First-principles data

Compound  System  Functional  Result
clean Cu(100) surface  tetrakis(dimethylamido)hafnium adsorbed on a full inhibitor layer of aniline (bound by aniline → C6H6N* + ½ H2; 3.9 per nm²), less one molecule per cell,, supercell area of 1.01 nm²  r2SCAN+rVV10  shortest distance from the molecule's H to the surface's Cu 2.83 angstrom; vertical distance of the precursor's Hf above the undisturbed layer's highest heavy atom 1.1 angstrom; net charge of the adsorbed molecule by Bader charge analysis 0.00 e
Cu2O(100) with 5.6 bridging OH per nm² (a model of copper's native oxide), carrying the product of O-H* + Mo(NtBu)2(NMe2)2 → O-Mo(NtBu)2(NMe2)* + HNMe2  H2 adsorbed, supercell area of 1.43 nm²  r2SCAN+rVV10  shortest distance from the molecule's H to the surface's Cu 2.91 angstrom; net charge of the adsorbed molecule by Bader charge analysis -0.01 e